Calculated properties

With r2SCAN, we obtain for MnAlSi (I4mm, no. 107) (300 K) a cubic forces at classical thermal displacements percent of harmonic of 11, a four phonon percent of heat carrying phonons scattering of 5 and a tunnelling percent of conductivity of 0.00.

With r2SCAN, we obtain for Sr3CaPtO6 (R-3c) (at 600 K) a cubic forces at classical thermal displacements percent of harmonic of 22, a four phonon percent of heat carrying phonons scattering of 9 and a tunnelling percent of conductivity of 17.

Calculations on MgZrO3 (R-3, no. 148) (300 K) with r2SCAN yield a cubic forces at classical thermal displacements percent of harmonic of 14, a four phonon percent of heat carrying phonons scattering of 4 and a tunnelling percent of conductivity of 5.

With r²SCAN+rVV10, we obtain for Al2SbAs (I-42d, no. 122) (600 K) a cubic forces at classical thermal displacements percent of harmonic of 24, a four phonon percent of heat carrying phonons scattering of 25 and a tunnelling percent of conductivity of 1.

With r²SCAN+rVV10, we obtain for Rb2SiS3 (C2/m, no. 12) (300 K) a cubic forces at classical thermal displacements percent of harmonic of 19, a four phonon percent of heat carrying phonons scattering of 23 and a tunnelling percent of conductivity of 18.

With r²SCAN+rVV10, we obtain for InSe3 (P1, no. 1) (300 K) a cubic forces at classical thermal displacements percent of harmonic of 20, a four phonon percent of heat carrying phonons scattering of 12 and a tunnelling percent of conductivity of 5.

With r2SCAN, we obtain for Sr2TiO(PO4)2 (Cc, no. 9) (600 K) a cubic forces at classical thermal displacements percent of harmonic of 18, a four phonon percent of heat carrying phonons scattering of 19 and a tunnelling percent of conductivity of 47.

With r²SCAN+rVV10, we obtain for Y2GeTe4 (C2/m, no. 12) (300 K) a cubic forces at classical thermal displacements percent of harmonic of 22, a four phonon percent of heat carrying phonons scattering of 15 and a tunnelling percent of conductivity of 21.

Calculations on Mg2InSbN4 (Pmn21) (at 300 K) with r2SCAN yield a cubic forces at classical thermal displacements percent of harmonic of 16, a four phonon percent of heat carrying phonons scattering of 4 and a tunnelling percent of conductivity of 0.00.

Calculations on SrSnGeO5 (C2/c, no. 15) (600 K) with r2SCAN yield a cubic forces at classical thermal displacements percent of harmonic of 22, a four phonon percent of heat carrying phonons scattering of 18 and a tunnelling percent of conductivity of 26.

Calculations on MgCdGe2P4 (I-4, no. 82) (300 K) with r2SCAN yield a cubic forces at classical thermal displacements percent of harmonic of 17, a four phonon percent of heat carrying phonons scattering of 9 and a tunnelling percent of conductivity of 1.

With r²SCAN+U, we obtain for Na2CaVO(PO4)2 (Pnma, no. 62) (600 K) a cubic forces at classical thermal displacements percent of harmonic of 21, a four phonon percent of heat carrying phonons scattering of 16 and a tunnelling percent of conductivity of 51.

With r2SCAN, we obtain for Pb2UO2(PO4)2 (P-1) (at 300 K) a cubic forces at classical thermal displacements percent of harmonic of 14, a four phonon percent of heat carrying phonons scattering of 20 and a tunnelling percent of conductivity of 27.

Calculations on Zr5Sb3S (P6_3/mcm, no. 193) (600 K) with r2SCAN yield a cubic forces at classical thermal displacements percent of harmonic of 21, a four phonon percent of heat carrying phonons scattering of 17 and a tunnelling percent of conductivity of 17.

With r²SCAN+U, we obtain for NiPtO4 (Cmmm) (at 600 K) a cubic forces at classical thermal displacements percent of harmonic of 18, a four phonon percent of heat carrying phonons scattering of 11 and a tunnelling percent of conductivity of 1.

With r2SCAN, we obtain for β-MoGe2 (I4/mmm) (at 600 K) a cubic forces at classical thermal displacements percent of harmonic of 18, a four phonon percent of heat carrying phonons scattering of 28 and a tunnelling percent of conductivity of 2.

Calculations on Sr2Cu3O5 (Cmmm, no. 65) (600 K) with r2SCAN yield a cubic forces at classical thermal displacements percent of harmonic of 26, a four phonon percent of heat carrying phonons scattering of 12 and a tunnelling percent of conductivity of 15.

With r2SCAN, we obtain for PbMgO3 (R3c, no. 161) (600 K) a cubic forces at classical thermal displacements percent of harmonic of 23, a four phonon percent of heat carrying phonons scattering of 7 and a tunnelling percent of conductivity of 9.

With r2SCAN, we obtain for Ag2InAlO4 (P-3m1, no. 164) (300 K) a cubic forces at classical thermal displacements percent of harmonic of 17, a four phonon percent of heat carrying phonons scattering of 14 and a tunnelling percent of conductivity of 1.

With r2SCAN, we obtain for vysotskite (PdS) (P4_2/m, no. 84) (300 K) a cubic forces at classical thermal displacements percent of harmonic of 15, a four phonon percent of heat carrying phonons scattering of 13 and a tunnelling percent of conductivity of 1.

Calculations on Co3Cr4(PO4)6 (P-1, no. 2) (300 K) with r²SCAN+U yield a cubic forces at classical thermal displacements percent of harmonic of 13, a four phonon percent of heat carrying phonons scattering of 8 and a tunnelling percent of conductivity of 8.

Calculations on BaIn2Si3O10 (P2_1/m, no. 11) (300 K) with r2SCAN yield a cubic forces at classical thermal displacements percent of harmonic of 13, a four phonon percent of heat carrying phonons scattering of 7 and a tunnelling percent of conductivity of 9.

With r²SCAN+rVV10, we obtain for Bi2Se2S (R-3m, no. 166) (600 K) a cubic forces at classical thermal displacements percent of harmonic of 26, a four phonon percent of heat carrying phonons scattering of 13 and a tunnelling percent of conductivity of 17.

With r²SCAN+rVV10, we obtain for Mo2SeS3 (P3m1, no. 156) (600 K) a cubic forces at classical thermal displacements percent of harmonic of 17, a four phonon percent of heat carrying phonons scattering of 5 and a tunnelling percent of conductivity of 0.00.

With r2SCAN, we obtain for double perovskite NaLa2RuO6 (300 K) a cubic forces at classical thermal displacements percent of harmonic of 16, a four phonon percent of heat carrying phonons scattering of 7 and a tunnelling percent of conductivity of 11.

With r²SCAN+rVV10, we obtain for PbBi2Po2S2 (R-3m, no. 166) (300 K) a cubic forces at classical thermal displacements percent of harmonic of 22, a four phonon percent of heat carrying phonons scattering of 13 and a tunnelling percent of conductivity of 20.

With r2SCAN, we obtain for GaAlO2 (R-3m, no. 166) (300 K) (remark: These force constants put the top of the spectrum at 736 cm⁻¹, where frozen waves give 822, so the fit is doubtful) a cubic forces at classical thermal displacements percent of harmonic of 13, a four phonon percent of heat carrying phonons scattering of 15 and a tunnelling percent of conductivity of 0.00.

Calculations on BiAl2S4 (P4/nnc, no. 126) (600 K) with r2SCAN yield a cubic forces at classical thermal displacements percent of harmonic of 24, a four phonon percent of heat carrying phonons scattering of 14 and a tunnelling percent of conductivity of 11.

Calculations on Na4UO5 (I4/m) (at 300 K) with r2SCAN yield a cubic forces at classical thermal displacements percent of harmonic of 17, a four phonon percent of heat carrying phonons scattering of 16 and a tunnelling percent of conductivity of 6.

Calculations on green phase BaDy2CuO5 (300 K) with r2SCAN yield a cubic forces at classical thermal displacements percent of harmonic of 15, a four phonon percent of heat carrying phonons scattering of 6 and a tunnelling percent of conductivity of 11.

Calculations on KSnAs (P63mc) (at 600 K) with r²SCAN+rVV10 yield a cubic forces at classical thermal displacements percent of harmonic of 28, a four phonon percent of heat carrying phonons scattering of 20 and a tunnelling percent of conductivity of 6.

Calculations on BaLaCuO2(BO3) (P4bm, no. 100) (300 K) with r2SCAN yield a cubic forces at classical thermal displacements percent of harmonic of 15, a four phonon percent of heat carrying phonons scattering of 20 and a tunnelling percent of conductivity of 15.